Calculations on Ca₂PI [P3̄m1, #164] with DFT (PBEsol) yield a bulk elastic modulus of 34 GPa.
Calculations on CoPdAs [F-43m] with PET-OMat-S (machine-learned potential) (remark: without LO-TO splitting) yield a highest-frequency Γ mode without LO–TO splitting of 222 cm-1.
Calculations on Hg₃Te₂Cl₂ [I2₁3, #199] with SevenNet-l3i5 (machine-learned potential) yield an E_form of -0.43 eV atom⁻¹.
With WC, we obtain for CuGa₃P₂Se₂ [P4̄m2, #115] a mean atomic volume of 21.3 Å^3/atom.
Calculations on Be₄Se₃O [P4̄3m, #215] (under uniaxial strain of +1% in the [110] direction) with N12 yield a wavenumber of the lowest-lying optical phonon at the Brillouin zone centre (negative if imaginary) of 151.6 cm-1, a ⟨ε∞⟩ of 5.876 and a long-wavelength refractive index n∞ averaged over polarisation directions of 2.424.
Calculations on Zn₆S₂Te₃Se [P1, #1] with r2SCAN meta-GGA yield a mean nearest-neighbour (NN) distance of tellurium for a coordination number of 4 of 2.625 angstrom.
With DFT (PBEsol), we obtain for Co₄AsP₃SeS₃ [R3, #146] a bulk elastic modulus of 167 GPa.
Calculations on Mg₄SSeTe₂ [Cm, #8] with r2SCAN meta-GGA (remark: doubtful) yield a hole effective mass (harmonic mean over directions) of 0.485 mₑ.
With DFT (PBEsol), we obtain for MgCd₃SeTe₃ [P3m1, #156] (uniaxially strained by +1.5% along [112̄0], zero transverse strain) an elastic strain energy of 1.344 meV per atom and a uniaxial tensile stress (negative in compression) of 0.878 GPa.
With MACE-MPA-0 (machine-learned potential), we obtain for MgGaAlSeSTe2 [P1] (+1.5% biaxial strain in the (010) plane) an elastic strain energy of 2.548 meV per atom and a ⟨σ∥⟩ (tension positive) of 0.929 GPa.
With r2SCAN meta-GGA, we obtain for Ca₂C₄N₄Se₃S [P1, #1] (remark: doubtful) a conduction-band effective mass of 1.40 mₑ.
With rev-vdW-DF2, we obtain for yttrium niobium silicide (YNbSi) [P4/nmm, #129] an E_form of -0.65 eV atom⁻¹.
With SevenNet-l3i5 (machine-learned potential), we obtain for Rb₂AsOF₅ [I4mm, #107] ((110) biaxial strain, ε = +1%) an elastic strain energy of 0.274 meV per atom and a ⟨σ∥⟩ (tension positive) of 0.229 GPa.
With PET-MAD-S 1.6 (machine-learned potential), we obtain for wurtzite InP [P6₃mc, #186] (uniaxially strained by +1.5% along [11̄00], zero transverse strain) a wavenumber of the lowest-lying optical phonon at the Brillouin zone centre (negative if imaginary) of 54.84 cm-1.
Calculations on W₈NbMo intermetallic [P1̄, #2] ((001) biaxial strain, ε = -1.5%) with HSE06 hybrid DFT yield an elastic strain energy of 12.78 meV per atom and a ⟨σ∥⟩ (tension positive) of -8.435 GPa.
Calculations on NOCl [P21/c] (at 2 GPa) with rVV10 yield a wavenumber of the lowest-lying optical phonon at the Brillouin zone centre (negative if imaginary) of 26.85 cm-1.